First-principles data

Within GGA-PBEsol, Nb2VS6 [P-31m] (remark: doubtful: it includes the strain energy of another functional's geometry) is found to have an energy relative to the composition-weighted average of VS₂ and NbS₂ in their P3̄m1 forms of 27.16 meV atom⁻¹.
Within r2SCAN+D3(BJ), trigonal NbV₂S₆ [#162] (remark: doubtful: the cell and its end members may not have kept one structure) is found to have an energy relative to the composition-weighted average of VS₂ and NbS₂ in their P3̄m1 forms of -4.243 meV atom⁻¹.